Crystal	Space group	System	Theory	z_max − z_min of the non-H nuclei in the slab [angstrom]	Shortest distance between non-H atoms [angstrom]
zinc-blende SiGe	F-43m	(110) surface, 17.6 Å film, hydrogen-capped	PBEsol	15.61	2.383